Computed values

amorphous InGaZnO4 of low density (5.24 g/cm³), O atom (neighbours Ga at 1.86 Å (which has 4 O), Ga at 1.86 Å (4 O), In at 2.11 Å (5 O)), defect-free, quenched sample 1, 1 eV broadening, energy scale calibrated to ZnO's measured peak by r2SCAN with a full core hole (remark: such values missed their lab check; a learned potential made the glass) -> onset of the O K-edge absorption (where the cross-section reaches 0.25 Mb) 532.41 eV, centroid of the O K-edge absorption (over 528 to 548 eV) 538.71 eV, peak energy of the O K-edge absorption (1st of 2 peaks) 534.5 eV, peak energy of the O K-edge absorption (2nd of 2 peaks) 538.2 eV